Simulation summary

[r²SCAN] FePd2Cu (I4/mmm): volume magnetization μ_0M = 0.86 T, P(E_F) = -46 %
[r²SCAN+U] Ba2PuO2(PO4)2 (C2/m, No. 12): volume magnetization μ_0M = 0.10 T
[r²SCAN+U] AgCu2SnF8 (C2/m, No. 12): volume magnetization μ_0M = 0.069 T, P(E_F) = -100 %
[r²SCAN+rVV10] Eu3Ge2As4 (P2_1/c, No. 14): volume magnetization μ_0M = 1.07 T, P(E_F) = 76 %
[r²SCAN+rVV10] K4Ce3BiSe8 (R-3m): volume magnetization μ_0M = 0.024 T
[r²SCAN+U] Li2TlCrF8 (Cmmm, No. 65): volume magnetization μ_0M = 0.25 T
[r²SCAN+U] Ba2FeTiO6 (Fm-3m, No. 225): volume magnetization μ_0M = 0.37 T
[r²SCAN+U] NiMn2Ti3(PO4)6 (R3, No. 146): volume magnetization μ_0M = 0.32 T
[r²SCAN+rVV10] Rb4(O2)Br3 (C2/c, No. 15): volume magnetization μ_0M = 0.039 T
[r²SCAN+U+rVV10] Cs2VBr5Cl (Fmm2): volume magnetization μ_0M = 0.040 T
[r²SCAN] MgIrF6 (R-3, No. 148): volume magnetization μ_0M = 0.12 T
[r²SCAN] Eu3NbO7 (P-1, No. 2): volume magnetization μ_0M = 1.38 T
[r²SCAN+rVV10] ordered CeGaI0.5Br0.5 (P3m1, No. 156): volume magnetization μ_0M = 0.066 T, P(E_F) = -6 %
[r²SCAN+U] Pb2MnReO6 (C2/m): volume magnetization μ_0M = 0.36 T, P(E_F) = -100 %
[r²SCAN] Ba8InGa2 (C2/m, No. 12): volume magnetization μ_0M = 0.024 T, P(E_F) = 83 %
[r²SCAN] VNi4Ir (C2/m): volume magnetization μ_0M = 0.13 T, P(E_F) = -2 %
[r²SCAN] Ni5CoS8 (F-43m, No. 216): volume magnetization μ_0M = 0.033 T, P(E_F) = -52 %
[r²SCAN] Na3MnCr2Se6 (C2/m, No. 12): volume magnetization μ_0M = 0.46 T, P(E_F) = 100 %
[r²SCAN] Fe3Pt7 (C2/m, No. 12): volume magnetization μ_0M = 0.98 T, P(E_F) = -27 %
[r²SCAN] V2Cr4Si5 (Ibam): volume magnetization μ_0M = 0.46 T, P(E_F) = 14 %
[r²SCAN] MnFe14Co (Cmmm, No. 65): volume magnetization μ_0M = 2.62 T, P(E_F) = -58 %
[r²SCAN+U] CoFeF6 (P-1, No. 2): volume magnetization μ_0M = 0.12 T
[r²SCAN] Hf5FeSn3 (P63/mcm): volume magnetization μ_0M = 0.078 T, P(E_F) = -5 %
[r²SCAN+rVV10] Rb3U3SnSe8 (R-3m, No. 166): volume magnetization μ_0M = 0.16 T, P(E_F) = 100 %